DFT results

ilmenite LiNbO3
functional: PBEsol
remark: doubtful: it includes the strain energy of another functional's geometry
E − E(R-3c): 1.45 meV atom⁻¹

In2O3 in R-3, rhombohedral
functional: RPBE+D3
E − E(R-3c): 63.45 meV atom⁻¹